With r2SCAN meta-GGA, we obtain for a nitrogen interstitial defect (N$_{i}$) in cubic ordered In$_{0.25}$Al$_{0.75}$As (P-43m) (chemically ordered alloy) (remark: the spin is unsure; a lower state may be missing) a number of singly occupied orbitals in the 0 charge state of 1, a number of singly occupied orbitals in the -1 charge state of 0.0, a number of singly occupied orbitals in the -3 charge state of 0.0 and a N site-projected magnetic moment inside the PAW augmentation sphere, defect charge 0 of 0.07 Bohr magnetons.